Simulation summary

r2SCAN with a full core hole run on a-InGaO (In:Ga = 1:2), O atom (neighbours Ga at 1.88 Å (which has 5 O), Ga at 2.01 Å (6 O), In at 2.17 Å (6 O), In at 2.34 Å (6 O); 2.69 Å from the defect) at an O vacancy (charge +2; the missing O was bonded to 1 In and 2 Ga; nearest metals Ga at 2.1 Å, In at 2.1 Å, Ga at 2.2 Å, Ga at 2.6 Å and Ga at 3.4 Å), broadening of 1 eV, energy axis shifted so the ZnO peak matches experiment (remark: not checked against measurements; a learned potential made the glass) finished: absolute height of the 1st of 3 peaks in the oxygen K-edge absorption spectrum = 1.13 Mb, O K-edge XAS intensity at the top of peak 2 of 3 (as a cross section) = 0.63 Mb, oxygen K-edge X-ray absorption cross section at peak 3 of 3 = 0.66 Mb
r2SCAN with half a core hole run on a-In–Ga–Zn–O with cation ratio In:Ga:Zn = 1:2:1, O atom (neighbours Ga at 1.89 Å (which has 4 O), Ga at 1.94 Å (5 O), Ga at 1.95 Å (4 O); 3.29 Å from the defect) at an O vacancy (charge +2; the missing O was bonded to 1 In and 2 Ga; nearest metals Ga at 2.1 Å, Ga at 2.3 Å, In at 3.2 Å, In at 3.4 Å and Ga at 3.5 Å), broadening of 1 eV, energy axis shifted so the ZnO peak matches experiment (remark: not checked against measurements; a learned potential made the glass; the structure isn't a minimum in HSE06; includes a lasting rearrangement of the glass) finished: absolute height of the 1st of 2 peaks in the oxygen K-edge absorption spectrum = 1.29 Mb, O K-edge XAS intensity at the top of peak 2 of 2 (as a cross section) = 0.54 Mb
r2SCAN with half a core hole run on amorphous Ga-Zn oxide (Ga:Zn = 5:1), O atom (neighbours Ga at 1.84 Å (which has 4 O), Ga at 1.89 Å (5 O), Zn at 2.02 Å (5 O)), defect-free, quenched sample 8, 1 eV broadening, energy scale calibrated to ZnO's measured peak (remark: not checked against measurements; a learned potential made the glass) finished: absolute height of the 1st of 2 peaks in the oxygen K-edge absorption spectrum = 1.19 Mb, O K-edge XAS intensity at the top of peak 2 of 2 (as a cross section) = 1.32 Mb
r2SCAN with a full core hole run on a-In–Ga–Zn–O with cation ratio In:Ga:Zn = 3:2:1, O atom (neighbours Ga at 1.93 Å (which has 4 O), Ga at 2.00 Å (5 O), In at 2.17 Å (5 O), In at 2.46 Å (5 O)), defect-free quenched configuration #8, spectral broadening 1 eV, measured ZnO peak used as the energy calibration standard (remark: not checked against measurements; a learned potential made the glass) finished: absolute height of the 1st of 3 peaks in the oxygen K-edge absorption spectrum = 1.52 Mb, O K-edge XAS intensity at the top of peak 2 of 3 (as a cross section) = 0.93 Mb, oxygen K-edge X-ray absorption cross section at peak 3 of 3 = 0.39 Mb
LAK with a full core hole on r2SCAN geometries run on low-density amorphous structure of InGaZnO4 at 4.75 grams per cubic centimetre, O atom (of a hydroxyl; neighbours Ga at 1.94 Å (which has 4 O), Zn at 2.19 Å (4 O), Zn at 2.21 Å (4 O); H at 0.989 Å; 0.99 Å from the defect) at interstitial H (charge +1; as a hydroxyl; nearest metals Ga at 2.4 Å, Ga at 2.6 Å, Zn at 2.7 Å, Zn at 2.9 Å and In at 3.2 Å), broadening of 1 eV, energy axis shifted so the ZnO peak matches experiment (remark: not checked against measurements; a learned potential made the glass) finished: absolute height of the 1st of 2 peaks in the oxygen K-edge absorption spectrum = 1.14 Mb, O K-edge XAS intensity at the top of peak 2 of 2 (as a cross section) = 1.39 Mb
r2SCAN with a full core hole run on amorphous In-Ga oxide (In:Ga = 2:1), O atom (neighbours In at 2.07 Å (which has 5 O), In at 2.08 Å (5 O), In at 2.11 Å (6 O)), defect-free, quenched sample 6, 1 eV broadening, energy scale calibrated to ZnO's measured peak (remark: not checked against measurements; a learned potential made the glass) finished: absolute height of the 1st of 5 peaks in the oxygen K-edge absorption spectrum = 1.27 Mb, O K-edge XAS intensity at the top of peak 2 of 5 (as a cross section) = 0.53 Mb, oxygen K-edge X-ray absorption cross section at peak 3 of 5 = 0.67 Mb, peak absorption cross section σ_peak at the oxygen K edge (4th peak out of 5) = 0.44 Mb, peak absorption cross section σ_peak at the oxygen K edge (5th peak out of 5) = 0.46 Mb